crystal	symmetry	functional	result
HfNi6Ge6	P6/mmm	PET-OMat-S (machine-learned potential)	Voigt–Reuss–Hill shear modulus 57.89 GPa; Hill-averaged Young's modulus 153.3 GPa; second-order elastic constant C11 202.3 GPa; second-order elastic constant C12 106.8 GPa; second-order elastic constant C13 96.80 GPa; second-order elastic constant C33 319.8 GPa
InGaSSe	Cm	PET-OMat-S+D3(BJ) (machine-learned potential)	Voigt–Reuss–Hill shear modulus 16.13 GPa; Hill-averaged Young's modulus 40.77 GPa; ν (Hill average) 0.264
V5FeC2	Pmn21	SevenNet-0 (machine-learned potential)	Voigt–Reuss–Hill shear modulus 56.87 GPa; Hill-averaged Young's modulus 157.8 GPa; Γ-point frequency of the computational cell's topmost phonon branch 575.2 cm⁻¹; mixing enthalpy with respect to Pnma V3C and Pnma Fe3C -29.04 meV per atom; ν (Hill average) 0.387; polycrystalline longitudinal sound velocity 6.893 km s⁻¹
Hf6MnZn5	Immm	SevenNet-l3i5 (machine-learned potential)	Voigt–Reuss–Hill shear modulus 27.88 GPa; Hill-averaged Young's modulus 77.66 GPa; ν (Hill average) 0.393; polycrystalline longitudinal sound velocity 3.722 km s⁻¹; transverse acoustic velocity v_T in polycrystalline form 1.565 km s⁻¹; elastic Debye temperature θ_D 202.3 K
LaZn2GaAl	Imm2	PET-MAD-S 1.6 (machine-learned potential)	Voigt–Reuss–Hill shear modulus 42.71 GPa; Hill-averaged Young's modulus 108.0 GPa; ν (Hill average) 0.264; polycrystalline longitudinal sound velocity 4.608 km s⁻¹; transverse acoustic velocity v_T in polycrystalline form 2.609 km s⁻¹; elastic Debye temperature θ_D 321.5 K
Sc3Rh4Cu	R-3m	PET-OMat-S (machine-learned potential)	Voigt–Reuss–Hill shear modulus 46.82 GPa; Hill-averaged Young's modulus 126.2 GPa; second-order elastic constant C11 213.1 GPa; second-order elastic constant C12 111.9 GPa; second-order elastic constant C13 93.50 GPa; second-order elastic constant C33 223.8 GPa
La2OSe2	Cmcm	SevenNet-l3i5+D3(BJ) (machine-learned potential)	Voigt–Reuss–Hill shear modulus 29.60 GPa; Hill-averaged Young's modulus 78.22 GPa; Γ-point frequency of the computational cell's topmost phonon branch 326.1 cm⁻¹; ν (Hill average) 0.321; polycrystalline longitudinal sound velocity 4.250 km s⁻¹; transverse acoustic velocity v_T in polycrystalline form 2.181 km s⁻¹
Y3Pt2PdIn2Sn	Amm2	PET-OMat-S (machine-learned potential)	Voigt–Reuss–Hill shear modulus 44.14 GPa; Hill-averaged Young's modulus 114.4 GPa; ν (Hill average) 0.296; polycrystalline longitudinal sound velocity 4.039 km s⁻¹; transverse acoustic velocity v_T in polycrystalline form 2.172 km s⁻¹; elastic Debye temperature θ_D 258.0 K
Ca3As2P	P-62m	MACE-MPA-0 (machine-learned potential)	Voigt–Reuss–Hill shear modulus 30.67 GPa; Hill-averaged Young's modulus 76.31 GPa; second-order elastic constant C11 93.64 GPa; second-order elastic constant C12 38.42 GPa; second-order elastic constant C13 20.06 GPa; second-order elastic constant C33 103.2 GPa
Ba4ZrTaRu2O12	R-3m	MACE-MPA-0 (machine-learned potential)	Voigt–Reuss–Hill shear modulus 35.43 GPa; Hill-averaged Young's modulus 96.44 GPa; second-order elastic constant C11 184.6 GPa; second-order elastic constant C12 75.43 GPa; second-order elastic constant C13 78.67 GPa; second-order elastic constant C33 207.6 GPa
TiTaCo2Al2Ni2	Cm	MACE-MPA-0 (machine-learned potential)	Voigt–Reuss–Hill shear modulus 52.77 GPa; Hill-averaged Young's modulus 142.8 GPa; Γ-point frequency of the computational cell's topmost phonon branch 388.9 cm⁻¹; ν (Hill average) 0.354; polycrystalline longitudinal sound velocity 5.328 km s⁻¹; transverse acoustic velocity v_T in polycrystalline form 2.536 km s⁻¹
LaBiO3	P21/c	MACE-MPA-0 (machine-learned potential)	Voigt–Reuss–Hill shear modulus 24.40 GPa; Hill-averaged Young's modulus 61.55 GPa; ν (Hill average) 0.261; polycrystalline longitudinal sound velocity 3.237 km s⁻¹; transverse acoustic velocity v_T in polycrystalline form 1.840 km s⁻¹; elastic Debye temperature θ_D 231.4 K